Rh8AuB5 (space group #12) was studied in r2SCAN, where its states at the Fermi level equals 0.45 per eV per atom.

Sc2Rh4Pd2B (space group #139) was studied in r2SCAN, where its resistivity times mean free path along worst axis equals 13.4 ×10⁻¹⁶ Ω m² and its spin polarisation of current equals -22 %.

Nb2Fe3Zn (space group #166) was studied in r2SCAN, where its elastic constant (C11) equals 312 GPa, its elastic constant (C12) equals 105 GPa, its elastic constant (C13) equals 91.7 GPa, its elastic constant (C33) equals 307 GPa, its elastic constant (C44) equals 67.8 GPa and its elastic constant (C14) equals 9.4 GPa.

Within r²SCAN+rVV10, La2SnBi (space group #63) is found to have a states at the Fermi level of 0.50 per eV per atom.

La4YMg (space group P4/mmm) was studied in r2SCAN, where its interband ε2 (3 eV) equals 8.4 and its interband ε2 (5 eV) equals 3.2.

Within r2SCAN, Pd2Zn (space group Pnma) (remark: metallic, and in good metals electrons carry most of the heat) is found to have an electronic thermal conductivity by Wiedemann Franz at 300 K of 120 W/(m K), a bulk over shear modulus of 3.19, a longitudinal sound speed of 4.67 km/s, a transverse sound speed of 2.20 km/s, a mean sound speed of 2.47 km/s, a Debye temperature of 303 K and a minimum lattice thermal conductivity of 0.86 W/(m K).

CeMn2Ge2 (space group I4/mmm) was studied in r2SCAN, where its log moment slope with log volume equals 0.64 and its hydrostatic bulk modulus equals 73.6 GPa.

Within r2SCAN, Sr5Au2Ga (space group #140) is found to have a bulk modulus of 29 GPa.

Within r²SCAN+rVV10, Rb3K3Te2S4 (space group #189) is found to have an electrons per atom (filled shells, Rb 4p) of 6.0, a band centre from the valence band top (filled shells, Rb 4p) of -11.26 eV, an electrons per atom (filled shells, K 3p) of 6.0, a band centre from the valence band top (filled shells, K 3p) of -13.59 eV, an electrons per atom (filled shells, Te 5s) of 1.8 and a band centre from the valence band top (filled shells, Te 5s) of -10.18 eV.

Within r2SCAN, Mg4ZrAg (space group #123) is found to have a wavelength (dip in reflectance) of 720 nm and a reflectance (dip in reflectance) of 57 %.

Tl3PaNp2S6 (space group #12) was studied in r²SCAN+rVV10, where its net moment equals 0.83 μB per atom.

CsRb2TiF7 (space group #127) was studied in r2SCAN, where its mean Bader charge (Cs) equals 0.93 e, its mean Bader charge (Rb) equals 0.91 e, its mean Bader charge (Ti) equals 2.53 e and its mean Bader charge (F) equals -0.76 e.